Task: estimate the r²SCAN+rVV10//rev-vdW-DF2 result for N2H4 adsorbed on CO-precovered Ru(0001) with 9.8 CO per nm² (surface cell area 1.02 nm²) (remark: the same calculation in rev-vdW-DF2 missed its lab check on clean surfaces).
Answer: binding energy to the surface (negative if bound) -2.50 eV and change in adsorption energy relative to the clean surface (positive = weaker binding) -0.59 eV